Computed values

SrGaAlS4 (#125) / r2SCAN meta-GGA / density: 3.115 g/cm³ / mean distance to the nearest neighbour: 2.390 Å / lattice constant a: 7.485 Å / lattice constant c: 5.947 Å / mean distance from the Sr site to its 8 nearest neighbours: 3.158 Å
ordered Cd0.5Mg0.5O (#123) / r2SCAN meta-GGA / density: 6.058 g/cm³ / mean distance to the nearest neighbour: 2.261 Å / lattice constant a: 3.197 Å / lattice constant c: 4.524 Å / mean distance from the O site to its 6 nearest neighbours: 2.261 Å
Mg2ZrAu4Ge (P4/mmm) / r2SCAN meta-GGA / density: 11.32 g/cm³ / mean distance to the nearest neighbour: 2.881 Å / lattice constant a: 4.506 Å / lattice constant c: 7.231 Å / mean distance from the Au site to its 14 nearest neighbours: 3.077 Å
Au2HgSiS2Se2 (C2) / r2SCAN meta-GGA / density: 6.785 g/cm³ / mean distance to the nearest neighbour: 2.282 Å / lattice constant a: 12.13 Å / lattice constant b: 5.989 Å / lattice constant c: 6.454 Å / β of the conventional cell: 118.2 °